Formula	System	Method	Remark	Result
protolytic elimination of HCl from InCl3 + HBr to form InBrCl2 in the gas phase	-	PW6B95-D3(BJ)//ωB97X-D3(BJ)	-	molar reaction enthalpy ΔrH at T = 298 K -19.6 kJ/mol
bare In0.5Ga0.5As(110)	Si atom (in Cl5Si2; bonded to 3 Cl and Si) of reacted Si2Cl6 (split into Cl5Si2 (on As) and Cl (on Ga)), coverage 0.69 per nm²	r²SCAN ΔSCF on r²SCAN+rVV10 geometries	its lab check passed, but had no case like this; the alloy is an ordered stand-in; other products may be lower	Si 2p3/2 core ionization energy (relative to the vacuum level of the surface with no adsorbate, calibrated using one experimental peak) 107.83 eV
substitutional vanadium at the Sn site in free-standing monolayer 1T-SnS2	-	r²SCAN+rVV10	such values missed their lab check	charge-state transition level (0/-) referenced to the VBM 1.10 eV; charge-state transition level (0/-) under the CBM 0.86 eV; (0/-1) transition level referenced to vacuum -6.02 eV; charge-state transition level (-/2-) referenced to the VBM 2.61 eV; charge-state transition level (-/2-) under the CBM -0.66 eV; (-1/-2) transition level referenced to vacuum -4.50 eV
monoclinic HfO2 (P21/c) alloyed with Mg and W at 6.25% and 6.25% of the metal sites, respectively	cell and ions relaxed to zero stress, single Hf28Mg2W2O64 SQS cell	r²SCAN+rVV10	-	monoclinic β angle 99.2 °; V/N_cation 33.91 Å3